| Compound | Space group | System | Theory | Remark | Result | observed |
|---|---|---|---|---|---|---|
| Rh2Zn | I4/mmm | - | r²SCAN+rVV10 | - | DOS near E_F (about ±0.2 eV) 1.184 states/eV per atom; average v_F 3.020 10⁵ m/s | - |
| Fr2Te3 | #36 | - | HSE12 | - | electron band mass 0.38 m_e | - |
| Pd4Hf3Ge2Si2 | #12 | Si_Pd× defect, 33-atom cell, from the pure elements | MACE-MPA-0 (machine-learned potential) | - | defect formation enthalpy ΔH_f 1.75 eV | - |
| ZrRhAg2 | I4/mmm | (100) surface, 5.7 Å film | SG4 | - | specific surface energy 2.08 J m⁻² | - |
| Mg2In3MnS8 | R-3m | Ca substituting for Mg, 1 in 4 | HSE12s | - | DOS near E_F (about ±0.4 eV) 0.052 states/eV per atom; spin polarisation near the Fermi level 95.72 %; net μ_spin per cell 8 μ_B; largest local magnetic moment (spin contribution) 4.643 μ_B | - |
| Mg4ZrTiO8 | P-1 | - | PBEsol | - | V/N 12.2 Å³/atom | - |
| InAgFr2Cl6 | #225 | V_Cl× defect, 40-atom cell | r²SCAN+D4 | doubtful: the moment doesn't fit the electron count, so bands are partly filled on this k-mesh | calculated maximum bandgap in the neighbourhood of the Fermi energy 0.882 eV; calculated E_gap (HOMO-LUMO) 0.000 eV | - |
| SnGa2La5 | #140 | La_Ga× defect, 32-atom cell | r2SCAN | - | DOS near E_F (about ±0.4 eV) 0.941 states/eV per atom | - |
| Rh3ScY2 | #65 | (010) face, 14.1 Å film | r2SCAN | - | average nearest-neighbor distance ⟨d_NN⟩ 2.798 angstrom; geometric slab thickness excluding atomic radii 11.89 angstrom; minimum distance between any two atoms 2.629 angstrom | - |
| BaThSb2 | R-3m | (10-10) surface, 9.3 Å film | PBEsol | doubtful: the cells may differ in a second way, such as a distortion that only some of them made, so their differences needn't come from the stated change | specific surface energy 1.09 J m⁻² | - |
| SnAg2SSe2 | #36 | - | PET-MAD-S 1.6 (machine-learned potential) | - | V/N 26.5 Å³/atom | - |
| RaTe | - | (110) surface slab, about 13 Å thick, with Sr for the outermost Ra | r2SCAN | - | calculated energy gap 1.61 eV | - |
| Cd3MgB8 | #191 | - | r2SCAN | - | formation energy per atom 0.35 eV atom⁻¹ | - |
| TiZr3O8 | #42 | - | DD-PBE0 | - | calculated maximum bandgap in the neighbourhood of the Fermi energy 5.057 eV; calculated E_gap (HOMO-LUMO) 5.057 eV | - |
| Al2VTi | #123 | (110) face, 7.7 Å film | SevenNet-l3i5 (machine-learned potential) | - | specific surface energy 1.80 J m⁻² | - |
| ZnCd2Hg2Se2Te3 | Cm | - | HSE06 | - | mixing enthalpy with respect to Cm Cd3Hg2Se2Te3 and Cm Zn3Hg2Se2Te3 3.264 meV/atom | - |
| Cu2UGe2 | #139 | (100) face, 6.0 Å film | r2SCAN | - | calculated energy gap 0.00 eV | bulk Cu2UGe2 (ThCr2Si2 type, I4/mmm): band gap = 0 eV (a metal, no gap) |
| Ga6Sn | P4/nbm | (101) surface, 9.4 Å film | PBEsol | - | WF 4.25 eV | - |
| Al3In3P5As | #1 | Si_In defect (site 2 of 3), 1 in 6 | PBEsol | doubtful | net μ_spin per cell 0.164 μ_B; largest local magnetic moment (spin contribution) 0.023 μ_B | - |
| Ni2Ge | #189 | Zn_Ge defect (site 1 of 2), 1 in 9 | PET-OMat-S (machine-learned potential) | - | substitutional energy 0.77 eV | - |
| LuFrS2 | #194 | (11-20) face, 7.9 Å film | HSE06 | - | electron affinity χ 1.46 eV | - |
| Al2Ag6La | #123 | Ga_Al defect, 1 in 8 | PBEsol | - | substitutional energy -0.17 eV | - |
| Co7Nb2 | - | (001) surface slab, about 12 Å thick, with Ni for the outermost Co | HSE12s | doubtful | WF 4.41 eV | - |
| A15 AuTa3 | #223 | vanadium at the Au position, 6.25% V | PBEsol | - | DOS near E_F (about ±0.4 eV) 1.033 states/eV per atom | - |
| Au6Pd3Mn2 | #12 | - | PBEsol | - | minimum distance between any two atoms 2.776 angstrom | - |
| Fe2Si3 | P-3m1 | Al substituting for Fe, 1 in 18 | LDA | doubtful: it includes the strain energy of another functional's geometry | substitutional energy 1.38 eV | - |
| Pb2SnTeO4Br2 | #38 | - | PBEsol | doubtful: the cell and its end members may not have kept one structure | mixing enthalpy with respect to Amm2 Pb3TeO4Br2 and Amm2 Sn3TeO4Br2 -21.42 meV/atom | - |
| Zn2MgSSe2 | #119 | V_S× defect, 54-atom cell | PBEsol+D3(BJ) | - | calculated maximum bandgap in the neighbourhood of the Fermi energy 1.592 eV; calculated E_gap (HOMO-LUMO) 1.592 eV | - |
| TiZrN2 | #99 | S_N defect (site 3 of 6), 1 in 24 | r2SCAN | - | DOS near E_F (about ±0.4 eV) 0.407 states/eV per atom | - |
| Hf2ZrTiS8 | P3m1 | neutral S vacancy (site 6 of 8), 36-atom cell | DD-RSH-CAM | - | calculated E_gap (HOMO-LUMO) 0.307 eV; net μ_spin per cell 2 μ_B; largest local magnetic moment (spin contribution) 0.546 μ_B | - |
| W8Cr | I4/mmm | neutral Cr-on-W antisite (14-fold site), 27-atom cell, W-rich | BEEF-vdW | doubtful: it includes the strain energy of another functional's geometry | defect formation enthalpy ΔH_f -0.13 eV | - |
| Mn3Pd12Sb | P4/mmm | neutral Pd vacancy (site 1 of 5), 32-atom cell, from the pure elements | PBEsol | - | defect formation enthalpy ΔH_f 1.75 eV | - |